rev-vdW-DF2 predicts that monoclinic bismuth diselenide (C2/m) (remark: doubtful) has an electron effective mass m* of 0.20 m_e.